1. Ir3Co4 in R3m, rhombohedral: LDA N(E) within ~0.2 eV of E_F 1.272 states/eV per atom, spin polarization near the Fermi level -22.98 %, maximum site-projected spin moment 1.632 Bohr magnetons
2. TiAgNiGa in F-43m, cubic: AM05 N(E) within ~0.2 eV of E_F 0.508 states/eV per atom, mean Fermi speed 3.352 10⁵ m/s